1. alpha-quartz SiO2, pressure: 8 GPa: GGA-PBEsol (remark: doubtful) in-plane (⊥ c) lattice thermal conductivity at 300 K 8.386 W m-1 K-1 [measured: SiO2 (α-quartz, P3121) at ambient pressure: thermal conductivity 6.8 W/(m K) (single crystal, in the basal plane, 273 K)]
2. MgZn2O3 (I4/mmm), -0.75% uniaxial strain along [001]: GGA-PBEsol (remark: doubtful) in-plane (⊥ c) lattice thermal conductivity at 300 K 12.79 W m-1 K-1